Crystal & Case & Method & Remark & Result \\
\hline
InGaZnO₄ (amorphous, quench rate = 270 K/ps) & O atom (of a hydroxyl; neighbours Ga at 2.00 Å (which has 4 O), Zn at 2.04 Å (4 O), Zn at 2.10 Å (4 O); H at 0.983 Å; 0.98 Å from the defect) at interstitial H (charge +1; as a hydroxyl; nearest metals Ga at 2.4 Å, Zn at 2.4 Å, Zn at 2.6 Å, Zn at 2.9 Å and Zn at 3.2 Å) & HSE06 on r2SCAN geometries & such values missed their lab check; a learned potential made the glass; the sign means little, as η is near 1 & quadrupole coupling C_Q of ¹⁷O -5.48 MHz; field-gradient asymmetry η 0.91 \\
amorphous In-Zn oxide (In:Zn = 2:1) & O atom (bonded to 2 In and 2 Zn at 1.97 to 2.27 Å), defect-free, quenched sample 1 & HSE06 on r2SCAN geometries & such values missed their lab check; a learned potential made the glass & quadrupole coupling C_Q of ¹⁷O 2.22 MHz \\
amorphous In-Ga-Zn oxide (In:Ga:Zn = 1:3:2) & O atom (bonded to 1 In, 1 Ga and 1 Zn at 1.92 to 2.05 Å), defect-free, quenched sample 7 & r2SCAN with semicore states & such values missed their lab check; a learned potential made the glass & quadrupole coupling C_Q of ¹⁷O -3.93 MHz \\
a-InGaZnO (In:Ga:Zn = 1:1:4) & O atom (neighbours Zn at 1.98 Å (which has 3 O), Zn at 1.98 Å (4 O), In at 2.09 Å (5 O), In at 2.18 Å (6 O); 2.69 Å from the defect) at an O vacancy holding two H (charge 0; as two H on metals; the missing O was bonded to 1 In and 3 Zn; nearest metals Zn at 1.9 Å, Zn at 2.1 Å, Zn at 2.3 Å, In at 2.6 Å and Zn at 3.1 Å) & r²SCAN & such values missed their lab check; a learned potential made the glass & quadrupole coupling C_Q of ¹⁷O 1.99 MHz; field-gradient asymmetry η 0.79 \\
amorphous In-Ga-Zn oxide (In:Ga:Zn = 3:1:2) & O atom (bonded to 1 In, 1 Ga and 1 Zn; to 2 In, 1 Ga and 1 Zn without the defect; 2.85 Å from the defect) at an O vacancy (charge 0; the missing O was bonded to 1 In, 2 Ga and 1 Zn; nearest metals In at 1.7 Å, Ga at 2.0 Å, Zn at 2.1 Å, Ga at 2.2 Å and In at 3.7 Å) & HSE06 on r2SCAN geometries & such values missed their lab check; a learned potential made the glass; it may ionize in a larger cell; the sign means little, as η is near 1 & quadrupole coupling C_Q of ¹⁷O 4.74 MHz \\
a-InGaZnO (In:Ga:Zn = 2:1:3) & O atom (bonded to 1 In, 1 Ga and 2 Zn at 1.84 to 2.19 Å) (the lower in coupling of 2 such), non-defective cell, melt-quench realization 2 & HSE06 on r2SCAN geometries & such values missed their lab check; a learned potential made the glass & quadrupole coupling C_Q of ¹⁷O -1.51 MHz \\
a-In-Ga-O (cation ratio In:Ga = 1:1) & O atom (neighbours In at 2.09 Å (which has 5 O), In at 2.09 Å (5 O), In at 2.15 Å (6 O); 2.42 Å from the defect) at an O vacancy (charge +2; the missing O was bonded to 3 In and 1 Ga; nearest metals Ga at 2.0 Å, In at 2.3 Å, In at 2.5 Å, In at 2.7 Å and In at 3.3 Å) & r²SCAN & such values missed their lab check; a learned potential made the glass & quadrupole coupling C_Q of ¹⁷O 5.48 MHz; field-gradient asymmetry η 0.41 \\
a-InGaZnO (In:Ga:Zn = 2:1:1) & O atom (bonded to 2 In and 1 Zn; 3.42 Å from the defect) at interstitial H (charge -1; as a hydroxyl; nearest metals Zn at 2.4 Å, Ga at 2.9 Å, In at 2.9 Å, In at 2.9 Å and In at 3.0 Å) & LAK on r2SCAN geometries & such values missed their lab check; a learned potential made the glass; it may ionize in a larger cell; metals trap two of the electrons, and in HSE06 such forms are almost never as stable as charge +1 & quadrupole coupling C_Q of ¹⁷O 2.12 MHz \\
amorphous In-Ga-Zn oxide (In:Ga:Zn = 1:1:2) & O atom (bonded to 1 In, 1 Ga and 1 Zn; 3.27 Å from the defect) at interstitial H (charge -1; as a hydroxyl; nearest metals Zn at 2.3 Å, In at 2.5 Å, In at 2.8 Å, Zn at 2.8 Å and Ga at 3.1 Å) & r²SCAN & such values missed their lab check; a learned potential made the glass; it may ionize in a larger cell; metals trap two of the electrons, and in HSE06 such forms are almost never as stable as charge +1; includes a lasting rearrangement of the glass & quadrupole coupling C_Q of ¹⁷O -2.91 MHz; field-gradient asymmetry η 0.72 \\
a-InGaZnO (In:Ga:Zn = 4:2:3) & O atom (bonded to 2 In and 1 Ga at 1.87 to 2.14 Å), non-defective cell, melt-quench realization 2 & LAK on r2SCAN geometries & such values missed their lab check; a learned potential made the glass; the sign means little, as η is near 1 & quadrupole coupling C_Q of ¹⁷O -3.96 MHz \\
a-InGaZnO (In:Ga:Zn = 1:2:1) & O atom (bonded to 1 In, 1 Ga and 2 Zn; 3.77 Å from the defect) at interstitial H (charge -1; as a hydroxyl; nearest metals Zn at 2.4 Å, Ga at 2.5 Å, Zn at 2.6 Å, Ga at 2.7 Å and Zn at 2.7 Å) & HSE06 on r2SCAN geometries & such values missed their lab check; a learned potential made the glass; it may ionize in a larger cell; metals trap two of the electrons, and in HSE06 such forms are almost never as stable as charge +1 & quadrupole coupling C_Q of ¹⁷O -2.25 MHz \\
a-InGaZnO (In:Ga:Zn = 3:1:1) & O atom (bonded to 3 In and 1 Zn; 2.94 Å from the defect) at interstitial H (charge -1; as H on metal; nearest metals Zn at 1.6 Å, Zn at 1.7 Å, In at 2.6 Å, In at 2.7 Å and In at 3.5 Å) & LAK on r2SCAN geometries & such values missed their lab check; a learned potential made the glass; usually not the lowest form at this charge; includes a lasting rearrangement of the glass & quadrupole coupling C_Q of ¹⁷O 2.26 MHz \\
a-In-Ga-O (cation ratio In:Ga = 3:1) & O atom (bonded to 2 In and 2 Ga; to 1 In and 2 Ga without the defect; 2.84 Å from the defect) at an O vacancy (charge 0; the missing O was bonded to 3 In and 1 Ga; nearest metals Ga at 1.5 Å, In at 1.8 Å, In at 2.4 Å, In at 3.3 Å and Ga at 3.3 Å) & HSE06 on r2SCAN geometries & such values missed their lab check; a learned potential made the glass & quadrupole coupling C_Q of ¹⁷O 3.67 MHz \\
a-InGaZnO (In:Ga:Zn = 1:4:1) & O atom (bonded to 1 In and 2 Ga; 3.10 Å from the defect) at an O vacancy (charge 0; the missing O was bonded to 3 Ga; nearest metals Ga at 1.5 Å, Ga at 1.7 Å, Ga at 2.3 Å, Ga at 3.1 Å and Zn at 3.1 Å) & HSE06 on r2SCAN geometries & such values missed their lab check; a learned potential made the glass & quadrupole coupling C_Q of ¹⁷O 5.85 MHz \\
a-InGaZnO (In:Ga:Zn = 2:2:1) & O atom (bonded to 1 In, 1 Ga and 2 Zn at 1.91 to 2.14 Å), non-defective cell, melt-quench realization 1 & r²SCAN & such values missed their lab check; a learned potential made the glass & quadrupole coupling C_Q of ¹⁷O 1.96 MHz; field-gradient asymmetry η 0.79 \\
amorphous In-Ga-Zn oxide (In:Ga:Zn = 5:1:3) & O atom (bonded to 2 Ga and 2 Zn; 3.93 Å from the defect) at an O vacancy (charge 0; the missing O was bonded to 1 Ga and 2 Zn; nearest metals Ga at 1.6 Å, Zn at 1.7 Å, Zn at 1.8 Å, In at 3.0 Å and Ga at 3.4 Å) & LAK on r2SCAN geometries & such values missed their lab check; a learned potential made the glass & quadrupole coupling C_Q of ¹⁷O 3.08 MHz \\
amorphous In-Zn oxide (In:Zn = 1:1) & O atom (bonded to 1 In and 3 Zn; 2.68 Å from the defect) at an O vacancy holding two H (charge 0; as two H on metals; the missing O was bonded to 3 In and 1 Zn; nearest metals Zn at 1.9 Å, In at 2.1 Å, In at 2.2 Å, In at 2.7 Å and Zn at 3.2 Å) & r²SCAN & such values missed their lab check; a learned potential made the glass & quadrupole coupling C_Q of ¹⁷O -1.52 MHz; field-gradient asymmetry η 0.71 \\
non-crystalline In₂O₃ & O atom (bonded to 3 In at 2.03 to 2.10 Å), non-defective cell, melt-quench realization 2 & r2SCAN with semicore states & such values missed their lab check; a learned potential made the glass & quadrupole coupling C_Q of ¹⁷O 5.98 MHz \\
a-InGaZnO (In:Ga:Zn = 4:1:1) & O atom (bonded to 2 In, 1 Ga and 1 Zn at 1.90 to 2.32 Å), non-defective cell, melt-quench realization 3 & LAK on r2SCAN geometries & such values missed their lab check; a learned potential made the glass & quadrupole coupling C_Q of ¹⁷O -2.76 MHz \\
a-Ga-Zn-O (cation ratio Ga:Zn = 1:5) & O atom (bonded to 1 Ga and 2 Zn; 2.16 Å from the defect) at interstitial H (charge +1; as a hydroxyl; nearest metals Zn at 2.4 Å, Zn at 2.5 Å, Zn at 2.5 Å, Zn at 2.6 Å and Zn at 2.6 Å) & r²SCAN & such values missed their lab check; a learned potential made the glass & quadrupole coupling C_Q of ¹⁷O 5.19 MHz; field-gradient asymmetry η 0.25 \\
a-In-Ga-O (cation ratio In:Ga = 1:5) & O atom (bonded to 1 In and 2 Ga; 3.27 Å from the defect) at an O vacancy (charge +2; the missing O was bonded to 4 Ga; nearest metals Ga at 2.2 Å, Ga at 2.2 Å, Ga at 2.5 Å, Ga at 2.7 Å and Ga at 3.5 Å) & HSE06 on r2SCAN geometries & such values missed their lab check; a learned potential made the glass; the sign means little, as η is near 1 & quadrupole coupling C_Q of ¹⁷O 4.08 MHz \\